Calculated properties

Crystal  System  Functional  Remark  Shortest bond length Ir-Ir [Å]  Longest bond length Ir-Ir [Å]  Bond length Ir-Ga (to the adsorbate) [Å]
uncovered (111) face of iridium  surface Ir atom (bonded to 9 Ir, and to Ga of the adsorbate; level with the adsorbate-free surface's top heavy atom; one of 3 alike) beside reacted GaEt3 (split into C2H5Ga (on Ir) and 2 × C2H5 (on Ir)), surface coverage 0.98 nm⁻²  r²SCAN+rVV10  other products may be lower  2.66  2.78  2.54